According to r²SCAN, Sc3CNS (P-3m1) has an elastic constant (C11) of 266 GPa, an elastic constant (C12) of 109 GPa, an elastic constant (C13) of 69.2 GPa, an elastic constant (C33) of 302 GPa, an elastic constant (C44) of 107 GPa and an elastic constant (C14) of -6.7 GPa.